Calculated properties

According to LAK on r2SCAN geometries, an In atom (neighbours O at 2.06, 2.13, 2.14, 2.20 and 2.24 Å; nearest metal Ga at 3.05 Å; 2.21 Å from the defect) at an O vacancy (charge +2; the missing O was bonded to 1 In and 2 Ga; nearest metals Ga at 2.1 Å, In at 2.2 Å, Ga at 2.6 Å, Ga at 2.8 Å and In at 3.6 Å) in amorphous indium gallium oxide with an atomic In:Ga ratio of 2:1 (remark: such values missed their lab check, which had only other elements; a learned potential made the glass; includes a lasting rearrangement of the glass; the sign means little, as η is near 1) has a quadrupole coupling C_Q of ¹¹⁵In of -290 MHz and a field-gradient asymmetry η of 0.91.